Relaxed structures from a DFT study of an As dangling bond (backed by one Al, one Ga and one In) near the interface of Al2O3 on As-terminated In0.5Ga0.5As(001)

They can include metastable forms and reference structures, such as a clean host or a free molecule. Learned potentials proposed many of the starting structures, and made any amorphous part.

A reaction's end (Al58As56Ga24H5In24O81S, net moment 1 μB), relaxed in r2SCAN:
249
Lattice="11.849 0 0 0 11.7451 0 -0.5169 -0.4714 31.2563" pbc="T T T"
As 8.173 7.647 0.272
As 1.726 1.506 0.403
As 8.465 1.701 0.4
As 10.621 4.706 0.403
As 3.325 3.397 0.513
As 0.684 6.32 0.492
As 3.599 9.575 0.631
As 9.732 9.516 0.674
In 6.115 2.695 1.321
In 5.822 8.563 1.522
In 11.585 2.724 1.809
Ga 8.683 11.479 1.839
Ga 2.959 11.585 1.803
Ga 2.53 5.362 1.947
Ga 9.038 5.852 1.892
In -0.008 8.465 1.893
As 7.422 4.281 3.043
As 4.414 1.369 3.104
As 4.146 7.004 3.087
As 10.133 1.146 3.313
As 7.28 10.008 3.252
As 1.485 10.121 3.261
As 1.307 3.988 3.521
As 10.207 7.214 3.522
Ga 8.718 2.748 4.607
In 5.759 5.616 4.621
Ga 2.862 8.542 4.619
Ga 2.948 2.656 4.731
In 5.766 11.554 4.716
Ga 8.702 8.647 4.795
In 11.736 11.477 4.822
In 11.694 5.622 4.935
As 7.387 1.286 6.145
As 4.171 10.043 6.143
As 1.54 1.216 6.202
As 10.015 4.137 6.233
As 4.235 4.171 6.193
As 7.317 7.112 6.153
As 1.509 7.163 6.201
As 10.082 10.071 6.262
In -0.117 2.7 7.621
Ga 2.847 5.66 7.624
In 5.771 8.608 7.646
In 5.805 2.707 7.679
Ga 8.675 5.671 7.651
In 11.712 8.584 7.69
Ga 2.841 11.484 7.674
Ga 8.737 11.586 7.651
As 4.196 1.233 9.137
As 10.116 1.27 9.107
As 1.452 4.218 9.079
As 4.176 7.123 9.102
As 10.063 7.125 9.12
As 7.367 10.109 9.1
As 7.346 4.225 9.152
As 1.456 10.063 9.152
Ga 2.814 2.748 10.543
Ga 8.764 2.762 10.548
In 11.66 5.636 10.57
In 5.726 5.681 10.621
Ga 2.811 8.557 10.58
Ga 8.723 8.651 10.578
In 5.805 11.545 10.636
In -0.149 11.555 10.591
As 1.418 1.343 12.016
As 7.403 1.355 12.043
As 1.391 7.113 12.027
As 7.33 7.184 12.033
As 4.212 10 12.024
As 4.14 4.187 12.083
As 10.104 4.156 12.078
As 10.102 10.114 12.063
Ga 2.821 -0.198 13.322
Ga 8.685 5.673 13.419
Ga 8.795 -0.061 13.501
Ga 2.693 5.621 13.508
In -0.16 8.61 13.521
In -0.137 2.745 13.63
In 5.823 2.797 13.57
In 5.779 8.595 13.629
As 4.157 1.215 14.803
As 1.441 10.219 14.83
As 9.989 7.11 14.883
As 7.44 10.241 14.906
As 4.022 7.072 14.955
As 7.333 4.391 15.063
As 10.146 1.306 15.169
As 1.405 4.212 15.169
Ga 2.862 8.828 16.278
Ga 8.806 8.752 16.327
In 5.645 -0.231 16.373
Ga 2.796 2.482 16.426
Ga 8.711 2.909 16.471
In 11.539 5.762 16.495
In 5.541 5.689 16.599
In -0.074 11.481 16.636
As 0.77 7.948 17.516
As 6.593 7.96 17.506
H 8.428 0.313 17.748
As 2.134 0.554 17.805
As 7.323 1.351 17.764
As 4.565 3.484 17.782
As 10.656 9.435 17.946
As 4.671 9.584 17.863
As 9.961 4.524 18.242
H 1.096 7.656 18.967
Al 2.99 3.994 19.419
O 9.612 -0.222 19.729
O 1.388 4.702 19.716
Al -0.184 3.779 19.838
O 6.87 5.928 19.819
O -0.011 1.994 19.94
Al 6.912 7.883 19.898
Al 8.623 5.746 19.974
Al 1.567 1.097 20.076
Al 7.461 1.776 20.183
O 6.936 9.659 20.163
O 4.532 0.416 20.287
O 8.758 7.524 20.397
Al 10.399 1.079 20.483
O 9.127 2.361 20.513
O 3.804 5.215 20.527
Al 8.329 10.707 20.507
O 2.727 2.549 20.643
Al 5.625 10.873 20.6
Al 4.505 2.038 20.706
O 6.116 2.851 20.685
O 7.128 0.204 20.949
Al 5.461 5.791 20.862
Al 2.109 5.897 20.998
O 5.44 7.56 21.061
O 1.131 -0.061 21.288
O 2.617 7.575 21.366
O 0.361 6.447 21.538
O 11.13 3.899 21.565
O 8.733 5.002 21.608
Al 9.834 8.295 21.649
O -0.323 8.958 21.815
O 9.112 9.919 21.883
Al 9.318 3.359 22.002
Al 4.128 8.37 21.972
O 4.72 10.088 21.981
O 10.497 0.769 22.263
Al 1.059 7.909 22.336
Al 6.174 3.38 22.442
O 6.225 5.18 22.39
Al 0.63 10.458 22.363
O 4.415 2.72 22.455
O 1.961 4.822 22.459
O 7.785 2.596 22.645
Al 0.157 5.052 22.578
Al 2.707 3.254 22.678
Al 7.911 5.95 22.921
O 9.301 7.209 22.981
O 1.921 9.449 22.999
Al 9.72 10.909 23.222
Al 11.408 1.894 23.3
O 1.233 2.482 23.257
Al 4.776 11.036 23.541
O 5.873 0.798 23.74
O 10.083 3.031 23.656
O 4.091 7.76 23.678
O 11.403 10.769 23.828
O 8.473 0.11 24.027
Al 7.437 1.554 24.041
O 1.195 7.345 24.027
O 3.518 0.569 24.076
O 7.092 7.149 24.159
O 6.112 3.185 24.295
O 11.386 5.229 24.254
O 6.124 10.076 24.33
Al 4.622 1.997 24.422
O 8.286 4.905 24.4
Al 2.566 8.599 24.508
O 9.043 9.515 24.512
O 3.225 3.363 24.567
Al 8.796 7.791 24.596
Al 5.404 7.229 24.728
O 3.738 10.018 24.81
Al 9.938 4.32 24.876
Al 7.696 10.521 24.944
O -0.028 1.453 24.973
Al 1.515 2.466 25.142
Al 6.673 4.62 25.144
O 5.138 5.526 25.244
Al 0.78 6.106 25.244
Al -0.143 -0.219 25.393
Al 3.003 -0.239 25.635
Al 3.591 4.696 25.75
O 2.45 5.968 25.812
O 7.831 1.677 25.874
Al 5.307 9.903 25.94
O 9.522 7.057 25.961
O 1.329 10.854 26.027
O 0.938 3.785 26.137
O 2.459 1.385 26.202
O 5.363 8.153 26.243
O 4.934 2.043 26.264
O 2.178 8.518 26.257
O 9.831 3.485 26.43
O 10.323 0.101 26.489
Al 9.483 1.701 26.61
O 7.088 10.307 26.575
O 6.797 4.091 26.795
O 0.281 6.756 26.827
O 4.411 11.178 26.817
Al 6.524 2.332 26.895
Al 10.591 7.59 27.214
O 11.143 9.299 27.272
Al 1.128 9.599 27.347
O 3.42 3.939 27.397
Al 2.128 7.048 27.352
Al 3.466 2.122 27.467
Al 1.106 3.748 27.877
O 3.826 6.611 27.943
Al 5.221 7.667 27.964
Al 10.583 10.861 27.989
Al 7.64 10.067 28.249
Al 9.676 3.748 28.295
O 9.321 1.982 28.367
Al 6.709 4.857 28.386
O 6.562 6.596 28.401
O 8.33 8.508 28.41
O 1.777 2.172 28.487
O 0.365 11.182 28.54
O 6.832 2.115 28.615
O 11.351 4.16 28.624
O 1.672 5.388 28.627
O 1.786 8.473 28.631
Al 4.721 11.28 28.58
O 4.703 9.2 28.71
O 9.008 11.145 28.694
O 4.369 1.384 28.838
O 8.437 4.942 28.771
O 10.344 6.8 28.81
Al 3.614 5.106 28.878
O 6.5 11.249 28.981
Al 8.412 6.883 29.078
O 2.931 11.059 29.074
O 5.279 4.155 29.166
Al 1.572 0.531 29.261
Al 7.979 0.832 29.265
Al -0.077 5.771 29.316
Al 3.082 9.313 29.54
Al 5.458 2.452 29.769
H 2.431 3.479 30.405
H 9.516 9.397 30.496
S 3.989 5.858 30.977
H 2.943 6.695 31.162

A reaction's end (Al58As56Ga24H5In24O81S, net moment 1 μB), relaxed in r2SCAN:
249
Lattice="11.849 0 0 0 11.7451 0 -0.5169 -0.4714 31.2563" pbc="T T T"
H 7.128 8.248 0.048
H 5.679 5.773 0.109
As 8.51 7.611 0.13
As 7.877 2.086 0.235
As 3.474 3.669 0.167
As 1.859 1.714 0.357
As 10.561 4.724 0.377
As 0.644 6.356 0.485
As 3.237 9.609 0.617
As 9.743 9.701 0.619
Ga 8.44 11.708 1.611
In 5.591 2.885 1.666
In 11.632 2.781 1.767
Ga 2.554 5.355 1.806
Ga 2.792 11.664 1.807
Ga 9.007 5.783 1.95
In 11.808 8.54 1.855
In 5.25 8.746 1.913
As 9.989 1.24 3.144
As 7.292 4.344 3.111
As 7.232 10.025 3.125
As 4.238 1.27 3.282
As 3.914 6.958 3.268
As 1.361 10.181 3.324
As 1.319 4.046 3.465
As 10.151 7.26 3.489
Ga 8.648 2.78 4.597
In 5.67 5.665 4.731
Ga 2.685 8.59 4.738
Ga 2.805 2.655 4.8
Ga 8.607 8.65 4.768
In 5.746 11.481 4.755
In 11.537 11.566 4.755
In 11.639 5.633 4.879
As 7.326 1.296 6.139
As 1.38 1.219 6.217
As 4.13 4.169 6.232
As 9.956 4.171 6.214
As 7.246 7.162 6.198
As 4.093 10.048 6.194
As 9.967 10.105 6.233
As 1.371 7.16 6.265
In 11.636 2.735 7.649
In 5.732 2.707 7.687
Ga 2.758 5.67 7.665
Ga 8.62 5.689 7.66
In 5.691 8.631 7.707
In 11.588 8.628 7.702
Ga 2.741 11.513 7.682
Ga 8.654 11.602 7.667
As 4.115 1.246 9.145
As 10.041 1.281 9.123
As 1.372 4.226 9.113
As 7.286 4.228 9.15
As 4.102 7.123 9.132
As 9.98 7.149 9.145
As 7.3 10.133 9.134
As 1.376 10.073 9.157
Ga 2.753 2.762 10.565
Ga 8.696 2.771 10.564
In 5.672 5.681 10.633
In 11.592 5.664 10.588
Ga 2.738 8.57 10.594
Ga 8.654 8.668 10.611
In 11.638 11.573 10.604
In 5.73 11.568 10.655
As 1.367 1.347 12.031
As 1.335 7.123 12.048
As 4.151 10.006 12.033
As 7.345 1.365 12.06
As 4.092 4.193 12.101
As 10.049 4.164 12.086
As 7.27 7.187 12.052
As 10.05 10.126 12.082
Ga 2.773 -0.192 13.338
Ga 8.638 5.679 13.432
Ga 8.748 -0.048 13.514
Ga 2.651 5.633 13.521
In -0.207 8.627 13.54
In -0.181 2.758 13.637
In 5.78 2.811 13.59
In 5.725 8.606 13.643
As 4.125 1.215 14.811
As 1.405 10.223 14.85
As 9.949 7.114 14.892
As 7.398 10.247 14.913
As 3.979 7.079 14.973
As 7.305 4.394 15.08
As 10.115 1.309 15.175
As 1.375 4.215 15.174
Ga 2.833 8.838 16.302
Ga 8.768 8.757 16.331
In 5.616 -0.223 16.391
Ga 2.774 2.487 16.432
Ga 8.694 2.91 16.478
In 11.518 5.771 16.491
In 5.514 5.696 16.603
In -0.102 11.49 16.654
As 0.739 7.953 17.527
As 6.567 7.963 17.511
H 8.42 0.305 17.738
As 2.123 0.55 17.803
As 7.317 1.347 17.775
As 4.569 3.477 17.766
As 10.624 9.438 17.949
As 4.652 9.587 17.883
As 9.981 4.508 18.24
H 1.053 7.649 18.979
Al 3.021 3.991 19.422
O 9.639 -0.211 19.723
O 1.422 4.706 19.716
Al -0.148 3.78 19.834
O 6.901 5.925 19.808
Al 6.943 7.882 19.893
O 0.028 1.996 19.95
Al 8.653 5.742 19.958
Al 1.606 1.097 20.084
Al 7.497 1.775 20.192
O 6.971 9.66 20.153
O 4.566 0.414 20.282
O 8.792 7.519 20.386
Al 10.437 1.08 20.482
O 9.168 2.361 20.506
O 3.842 5.213 20.524
Al 8.364 10.705 20.502
O 2.764 2.546 20.638
Al 5.659 10.871 20.595
Al 4.536 2.034 20.708
O 6.144 2.851 20.68
Al 5.499 5.789 20.858
O 7.162 0.201 20.955
Al 2.15 5.898 20.998
O 5.483 7.558 21.065
O 1.189 -0.065 21.297
O 2.66 7.571 21.373
O 0.403 6.449 21.544
O 11.167 3.911 21.556
O 8.77 5 21.589
Al 9.881 8.288 21.631
O -0.275 8.954 21.826
O 9.161 9.91 21.866
Al 9.365 3.363 21.99
Al 4.171 8.367 21.976
O 4.759 10.085 21.977
O 10.549 0.757 22.259
Al 6.213 3.38 22.435
O 6.269 5.18 22.386
Al 1.106 7.9 22.355
Al 0.688 10.452 22.369
O 4.451 2.715 22.457
O 2.003 4.819 22.456
O 7.826 2.594 22.619
Al 0.202 5.048 22.577
Al 2.747 3.258 22.701
Al 7.96 5.949 22.903
O 9.342 7.204 22.964
O 1.968 9.437 23.013
Al 9.781 10.891 23.206
Al 11.453 1.878 23.31
O 1.274 2.479 23.272
Al 4.823 11.028 23.537
O 10.128 3.021 23.642
O 5.923 0.792 23.729
O 4.146 7.76 23.682
O -0.39 10.772 23.831
O 8.518 0.082 23.989
Al 7.502 1.532 23.999
O 1.259 7.32 24.041
O 3.565 0.561 24.068
O 7.142 7.129 24.176
O 6.156 3.191 24.284
O -0.399 5.208 24.258
O 6.172 10.054 24.317
Al 4.664 1.994 24.401
O 8.348 4.899 24.372
Al 2.624 8.585 24.518
O 9.1 9.496 24.501
O 3.27 3.365 24.573
Al 8.855 7.774 24.589
Al 5.45 7.233 24.744
O 3.793 10.016 24.809
Al 9.991 4.313 24.863
Al 7.748 10.502 24.916
O 0.011 1.453 24.993
Al 6.722 4.649 25.1
Al 1.562 2.467 25.161
O 5.181 5.53 25.236
Al 0.863 6.062 25.257
Al -0.09 -0.228 25.403
Al 3.058 -0.242 25.634
O 7.92 1.697 25.803
Al 3.662 4.676 25.785
O 2.533 5.958 25.831
O 9.604 7.036 25.94
Al 5.362 9.9 25.935
O 1.386 10.842 26.027
O 2.512 1.378 26.203
O 4.97 2.035 26.231
O 1.014 3.801 26.158
O 5.407 8.153 26.268
O 2.26 8.503 26.269
O 9.911 3.476 26.415
O 10.368 0.083 26.491
Al 9.548 1.697 26.594
O 7.147 10.327 26.552
O 6.843 4.115 26.747
Al 6.581 2.355 26.77
O 0.365 6.74 26.826
O 4.46 11.156 26.826
Al 10.683 7.591 27.175
O 11.214 9.302 27.256
Al 1.198 9.581 27.339
O 3.495 3.923 27.437
Al 2.212 7.02 27.373
Al 3.528 2.105 27.481
Al 1.202 3.749 27.907
O 3.899 6.559 27.997
Al 5.268 7.648 27.994
Al 10.64 10.857 27.999
Al 7.714 10.069 28.218
Al 9.763 3.74 28.268
O 8.426 8.516 28.325
O 9.393 1.978 28.358
O 6.894 2.072 28.445
Al 6.787 4.852 28.353
O 6.647 6.599 28.383
O 1.844 2.155 28.479
O -0.421 4.155 28.635
O 1.841 8.455 28.629
O 0.418 11.179 28.555
Al 4.779 11.265 28.586
O 8.525 4.945 28.685
O 1.748 5.391 28.67
O 9.061 11.163 28.716
O 4.452 1.359 28.839
O 10.424 6.802 28.762
O 4.744 9.173 28.767
Al 8.522 6.873 28.949
Al 3.702 5.05 28.988
O 6.559 11.21 28.973
O 2.989 11.054 29.087
Al 7.995 0.854 29.21
O 5.408 4.124 29.197
Al 1.628 0.53 29.268
Al -0.007 5.782 29.302
Al 3.112 9.309 29.552
Al 5.617 2.39 29.714
H 9.703 9.464 30.461
S 4.164 6.136 31.025

A reaction's end (Al58As56Ga24H5In24O81S, net moment 1 μB), relaxed in r2SCAN:
249
Lattice="11.849 0 0 0 11.7451 0 -0.5169 -0.4714 31.2563" pbc="T T T"
As 3.519 3.616 0.161
H 3.726 7.324 0.163
As 7.941 1.977 0.27
As 8.162 7.721 0.265
As 1.899 1.661 0.357
As 10.629 4.774 0.382
As 0.726 6.384 0.497
H 4.934 5.719 0.555
As 3.648 9.616 0.643
As 9.681 9.643 0.646
In 5.714 2.883 1.647
In 11.692 2.805 1.733
In 5.893 8.73 1.659
Ga 8.56 11.691 1.69
In 11.79 8.541 1.849
Ga 2.916 11.63 1.789
Ga 2.618 5.347 1.885
Ga 9.023 5.918 1.853
As 10.104 1.264 3.149
As 7.404 4.374 3.074
As 4.178 7.063 3.08
As 1.454 10.168 3.228
As 4.313 1.301 3.257
As 7.371 10.156 3.283
As 1.37 4.039 3.479
As 10.201 7.258 3.5
Ga 8.733 2.814 4.574
Ga 2.858 8.602 4.6
In 5.762 5.698 4.666
In 11.669 11.567 4.717
Ga 2.901 2.677 4.796
Ga 8.734 8.7 4.805
In 5.794 11.567 4.808
In 11.72 5.667 4.885
As 1.471 1.235 6.204
As 7.42 1.355 6.151
As 4.229 4.213 6.199
As 10.038 4.194 6.207
As 1.516 7.205 6.181
As 7.33 7.185 6.174
As 4.159 10.062 6.171
As 10.102 10.145 6.246
In 11.714 2.748 7.634
Ga 2.843 5.701 7.627
Ga 8.697 5.72 7.645
Ga 8.745 -0.111 7.658
In 5.814 2.758 7.683
In -0.126 8.637 7.669
In 5.769 8.648 7.68
Ga 2.821 11.525 7.673
As 4.192 1.276 9.125
As 10.116 1.31 9.124
As 1.45 4.255 9.082
As 4.174 7.149 9.116
As 10.077 7.178 9.112
As 7.377 10.155 9.109
As 7.363 4.27 9.15
As 1.458 10.096 9.159
Ga 2.818 2.785 10.545
In -0.148 -0.159 10.599
In 5.799 -0.159 10.632
Ga 8.76 2.797 10.56
In 5.733 5.707 10.628
In 11.659 5.677 10.567
Ga 2.812 8.587 10.589
Ga 8.732 8.688 10.582
As 1.426 1.372 12.018
As 7.4 1.385 12.05
As 1.393 7.141 12.034
As 7.338 7.214 12.035
As 4.218 10.03 12.024
As 4.146 4.215 12.092
As 10.109 4.191 12.08
As 10.107 10.144 12.076
Ga 2.823 -0.174 13.324
Ga 8.686 5.699 13.426
Ga 8.795 -0.034 13.506
Ga 2.696 5.649 13.513
In -0.158 8.633 13.531
In -0.135 2.771 13.628
In 5.823 2.821 13.579
In 5.783 8.62 13.629
As 4.16 1.232 14.807
As 1.45 10.239 14.837
As 9.993 7.13 14.894
As 7.444 10.26 14.91
As 4.026 7.097 14.96
As 7.337 4.411 15.069
As 10.151 1.329 15.169
As 1.41 4.232 15.17
Ga 2.866 8.846 16.291
Ga 8.811 8.773 16.336
In 5.65 -0.215 16.375
Ga 2.797 2.5 16.426
Ga 8.718 2.927 16.472
In 11.545 5.774 16.501
In -0.072 -0.248 16.635
In 5.54 5.703 16.6
As 0.775 7.962 17.522
As 6.598 7.969 17.51
H 8.434 0.326 17.74
As 2.135 0.569 17.804
As 7.329 1.365 17.758
As 4.567 3.493 17.782
As 4.686 9.6 17.876
As 10.664 9.452 17.954
As 9.97 4.519 18.242
H 1.105 7.674 18.973
Al 2.987 3.978 19.423
O 9.596 -0.24 19.732
O 1.383 4.684 19.723
Al -0.186 3.758 19.843
O 6.867 5.908 19.816
O -0.015 1.972 19.95
Al 6.908 7.861 19.901
Al 8.621 5.726 19.968
Al 1.566 1.077 20.083
Al 7.457 1.761 20.178
O 6.931 9.632 20.177
O 4.509 0.395 20.29
O 8.757 7.501 20.397
Al 10.393 1.057 20.485
O 9.126 2.342 20.511
O 3.798 5.193 20.539
Al 8.316 10.687 20.514
Al 5.604 10.844 20.575
Al 4.498 2.015 20.712
O 2.721 2.534 20.654
O 6.106 2.832 20.684
O 7.108 0.186 20.931
Al 5.458 5.766 20.86
Al 2.101 5.874 21.008
O 5.433 7.534 21.06
O 1.135 -0.089 21.289
O 2.604 7.552 21.373
O 11.126 3.881 21.568
O 8.729 4.979 21.6
O 0.353 6.424 21.556
Al 9.832 8.271 21.647
O -0.326 8.934 21.828
O 9.11 9.894 21.881
Al 9.319 3.339 21.999
Al 4.119 8.344 21.968
O 4.706 10.06 21.969
O 10.494 0.74 22.265
Al 6.172 3.357 22.439
O 6.226 5.158 22.39
Al 1.052 7.881 22.358
Al 0.634 10.433 22.369
O 4.411 2.692 22.461
O 1.955 4.796 22.466
O 7.783 2.571 22.634
Al 0.153 5.025 22.591
Al 2.696 3.225 22.674
Al 7.915 5.928 22.913
O 9.302 7.181 22.978
O 1.911 9.416 23.017
Al 9.726 10.877 23.219
Al 11.4 1.862 23.309
O 1.224 2.451 23.262
Al 4.772 11.002 23.529
O 5.872 0.766 23.72
O 10.079 3.005 23.655
O 4.085 7.732 23.672
O 11.406 10.751 23.835
O 8.465 0.065 24.011
Al 7.442 1.514 24.017
O 3.514 0.529 24.06
O 1.197 7.307 24.051
O 7.095 7.116 24.169
O 6.109 3.161 24.29
O 11.392 5.194 24.271
O 6.117 10.034 24.319
Al 4.614 1.962 24.394
O 8.29 4.88 24.389
Al 2.565 8.564 24.522
O 9.049 9.477 24.511
O 3.214 3.334 24.561
Al 8.809 7.754 24.601
Al 5.4 7.203 24.716
O 3.735 9.983 24.807
Al 9.935 4.293 24.879
Al 7.693 10.476 24.927
O -0.039 1.431 24.988
Al 1.512 2.441 25.146
Al 6.667 4.614 25.116
O 5.125 5.503 25.219
Al 0.787 6.063 25.274
Al -0.145 -0.245 25.407
Al 3 -0.274 25.625
Al 3.598 4.658 25.744
O 7.847 1.665 25.834
O 2.462 5.935 25.844
Al 5.302 9.866 25.933
O 9.552 7.018 25.956
O 1.326 10.815 26.035
O 2.455 1.347 26.189
O 4.924 1.988 26.225
O 0.949 3.762 26.152
O 5.338 8.112 26.241
O 2.193 8.48 26.281
O 9.83 3.46 26.433
O 10.318 0.07 26.503
Al 9.481 1.676 26.608
O 7.089 10.265 26.56
Al 6.514 2.325 26.811
O 6.773 4.089 26.769
O 4.408 11.138 26.809
O 0.294 6.716 26.865
Al 10.593 7.56 27.231
O 11.147 9.271 27.294
O 3.481 3.885 27.381
Al 2.14 7.006 27.382
Al 1.132 9.563 27.359
Al 3.476 2.073 27.454
Al 1.078 3.695 27.896
O 3.818 6.535 28.031
Al 5.202 7.618 27.957
Al 10.579 10.838 28.01
Al 7.65 10.034 28.233
Al 9.661 3.723 28.295
O 9.308 1.956 28.369
Al 6.707 4.828 28.374
O 6.56 6.572 28.396
O 8.358 8.479 28.376
O 1.784 2.137 28.463
O 6.811 2.087 28.506
O 11.336 4.125 28.632
O 0.359 11.163 28.562
Al 4.723 11.253 28.566
O 1.686 5.3 28.668
O 1.788 8.438 28.654
O 4.693 9.15 28.71
O 8.995 11.135 28.715
O 4.385 1.34 28.83
O 8.43 4.92 28.762
O 10.337 6.764 28.821
Al 3.583 4.948 28.901
O 6.498 11.202 28.956
Al 8.41 6.864 29.076
O 2.929 11.03 29.052
Al 7.922 0.827 29.22
O 5.314 4.131 29.232
Al 1.581 0.512 29.257
Al -0.09 5.732 29.339
Al 3.08 9.302 29.538
Al 5.506 2.381 29.768
H 9.55 9.403 30.462
S 4.272 6.178 30.839

A reaction's end (Al58As56Ga24H5In24O81S, net moment 1 μB), relaxed in r2SCAN:
249
Lattice="11.849 0 0 0 11.7451 0 -0.5169 -0.4714 31.2563" pbc="T T T"
H 5.383 5.638 0.089
As 8.158 7.655 0.275
As 1.713 1.508 0.399
As 8.453 1.709 0.396
As 10.625 4.719 0.402
As 3.329 3.372 0.509
As 0.682 6.342 0.474
As 3.563 9.554 0.643
As 9.726 9.521 0.672
In 6.107 2.677 1.331
In 5.805 8.613 1.545
In 11.603 2.758 1.826
Ga 8.692 11.493 1.835
Ga 2.96 11.584 1.789
Ga 2.569 5.422 1.87
Ga 9.037 5.86 1.888
In -0.006 8.476 1.892
As 7.42 4.286 3.038
As 4.409 1.363 3.106
As 4.166 7.02 3.099
As 10.145 1.163 3.306
As 7.294 10.029 3.259
As 1.485 10.131 3.264
As 1.357 4.038 3.487
As 10.21 7.219 3.518
Ga 8.723 2.755 4.605
In 5.767 5.622 4.628
Ga 2.866 8.554 4.622
Ga 2.95 2.673 4.721
In 5.77 11.563 4.723
Ga 8.711 8.653 4.795
In 11.738 11.488 4.822
In 11.711 5.625 4.919
As 7.393 1.296 6.147
As 4.176 10.05 6.147
As 1.545 1.23 6.195
As 10.027 4.147 6.223
As 4.24 4.175 6.194
As 7.326 7.119 6.155
As 1.513 7.169 6.2
As 10.086 10.079 6.262
In -0.113 2.707 7.618
Ga 2.852 5.665 7.623
Ga 8.687 5.677 7.648
In 5.776 8.612 7.647
In 5.81 2.714 7.682
In 11.717 8.591 7.688
Ga 2.845 11.496 7.671
Ga 8.74 11.592 7.651
As 4.2 1.238 9.138
As 10.121 1.276 9.106
As 1.456 4.223 9.079
As 4.18 7.127 9.102
As 10.071 7.131 9.12
As 1.462 10.071 9.149
As 7.372 10.114 9.101
As 7.356 4.231 9.15
Ga 2.818 2.752 10.543
Ga 8.768 2.765 10.548
In 11.664 5.64 10.57
In 5.732 5.684 10.619
Ga 2.815 8.563 10.578
Ga 8.728 8.654 10.578
In 5.808 11.548 10.636
In -0.145 11.559 10.589
As 1.422 1.346 12.016
As 7.408 1.358 12.043
As 1.396 7.117 12.026
As 7.335 7.187 12.033
As 4.216 10.003 12.024
As 4.145 4.191 12.082
As 10.109 4.159 12.078
As 10.107 10.117 12.064
Ga 2.824 -0.196 13.321
Ga 8.689 5.675 13.42
Ga 8.798 -0.058 13.501
Ga 2.697 5.624 13.507
In -0.157 8.612 13.522
In -0.134 2.747 13.629
In 5.826 2.798 13.569
In 5.783 8.597 13.629
As 4.16 1.216 14.803
As 1.444 10.222 14.83
As 9.993 7.112 14.885
As 7.444 10.242 14.906
As 4.025 7.075 14.954
As 7.336 4.393 15.063
As 10.149 1.309 15.169
As 1.409 4.215 15.168
Ga 2.865 8.83 16.279
Ga 8.81 8.755 16.329
In 5.648 -0.231 16.372
Ga 2.798 2.485 16.424
Ga 8.713 2.912 16.471
In 11.543 5.763 16.496
In 5.543 5.691 16.599
In -0.072 11.482 16.637
As 0.774 7.949 17.516
As 6.595 7.962 17.506
H 8.428 0.317 17.747
As 2.134 0.558 17.805
As 7.322 1.355 17.762
As 4.564 3.487 17.782
As 10.661 9.436 17.949
As 4.674 9.586 17.865
As 9.962 4.525 18.242
H 1.105 7.659 18.967
Al 2.988 3.993 19.42
O 9.606 -0.223 19.73
O 1.385 4.7 19.718
Al -0.186 3.777 19.84
O 6.867 5.926 19.82
O -0.015 1.991 19.943
Al 6.909 7.88 19.899
Al 8.62 5.744 19.974
Al 1.564 1.095 20.078
Al 7.457 1.775 20.181
O 6.932 9.655 20.168
O 4.525 0.413 20.289
O 8.756 7.522 20.398
Al 10.394 1.077 20.484
O 9.123 2.36 20.514
O 3.8 5.212 20.53
Al 8.323 10.705 20.51
O 2.724 2.548 20.645
Al 5.618 10.868 20.597
Al 4.501 2.034 20.709
O 6.111 2.848 20.686
O 7.12 0.203 20.947
Al 5.458 5.788 20.862
Al 2.106 5.894 21.001
O 5.436 7.557 21.062
O 1.13 -0.065 21.289
O 2.612 7.572 21.37
O 0.357 6.444 21.542
O 11.127 3.896 21.567
O 8.729 5 21.608
Al 9.83 8.293 21.649
O -0.326 8.954 21.819
O 9.109 9.918 21.884
Al 9.314 3.357 22.003
Al 4.125 8.366 21.975
O 4.714 10.084 21.981
O 10.494 0.766 22.264
Al 1.055 7.905 22.342
Al 6.17 3.377 22.442
O 6.221 5.177 22.391
Al 0.628 10.454 22.364
O 4.411 2.715 22.457
O 1.958 4.819 22.462
O 7.781 2.593 22.645
Al 0.153 5.049 22.581
Al 2.703 3.251 22.679
Al 7.907 5.947 22.922
O 9.295 7.207 22.98
O 1.915 9.444 23.005
Al 9.717 10.906 23.223
Al 11.404 1.891 23.302
O 1.23 2.478 23.258
Al 4.772 11.031 23.541
O 5.87 0.793 23.741
O 10.079 3.028 23.657
O 4.088 7.756 23.681
O 11.4 10.768 23.829
O 8.468 0.106 24.027
Al 7.434 1.55 24.041
O 1.193 7.336 24.032
O 3.515 0.564 24.076
O 7.087 7.145 24.162
O 6.108 3.181 24.295
O 11.383 5.224 24.257
O 6.119 10.069 24.33
Al 4.619 1.992 24.421
O 8.282 4.902 24.4
Al 2.562 8.593 24.512
O 9.039 9.511 24.513
O 3.222 3.36 24.568
Al 8.792 7.788 24.596
Al 5.401 7.225 24.732
O 3.734 10.013 24.812
Al 9.934 4.317 24.877
Al 7.691 10.517 24.943
O -0.032 1.452 24.976
Al 1.512 2.464 25.142
Al 6.669 4.617 25.142
O 5.135 5.522 25.247
Al 0.781 6.094 25.252
Al -0.145 -0.22 25.395
Al 2.999 -0.243 25.635
Al 3.589 4.69 25.753
O 2.452 5.967 25.82
O 7.829 1.674 25.873
Al 5.302 9.9 25.941
O 9.52 7.052 25.958
O 1.325 10.85 26.029
O 0.938 3.788 26.135
O 2.455 1.382 26.2
O 5.357 8.149 26.248
O 4.931 2.037 26.264
O 2.176 8.514 26.262
O 9.827 3.482 26.43
O 10.32 0.098 26.49
Al 9.48 1.699 26.611
O 7.082 10.306 26.574
O 6.794 4.088 26.793
O 0.279 6.748 26.834
O 4.404 11.171 26.821
Al 6.52 2.328 26.892
Al 10.587 7.586 27.212
O 11.139 9.294 27.271
O 3.419 3.932 27.399
Al 2.128 7.044 27.36
Al 1.125 9.595 27.351
Al 3.463 2.115 27.467
Al 1.104 3.745 27.877
O 3.823 6.605 27.963
Al 5.216 7.666 27.971
Al 10.578 10.856 27.988
Al 7.634 10.065 28.248
Al 9.672 3.746 28.296
O 9.318 1.979 28.368
Al 6.705 4.853 28.383
O 6.553 6.591 28.41
O 8.318 8.504 28.41
O 1.771 2.166 28.483
O 0.36 11.175 28.54
O 6.828 2.111 28.612
O 11.347 4.16 28.62
O 1.672 5.38 28.628
O 1.78 8.467 28.634
Al 4.714 11.271 28.584
O 4.696 9.197 28.72
O 9.003 11.142 28.693
O 4.365 1.378 28.839
O 8.431 4.938 28.773
O 10.334 6.798 28.807
Al 3.613 5.091 28.886
O 6.494 11.245 28.982
Al 8.406 6.882 29.082
O 2.924 11.053 29.08
O 5.274 4.15 29.165
Al 1.567 0.526 29.26
Al 7.974 0.83 29.264
Al -0.08 5.775 29.305
Al 3.072 9.306 29.552
Al 5.457 2.443 29.767
H 2.516 3.438 30.369
H 9.506 9.396 30.492
S 3.825 5.943 30.999
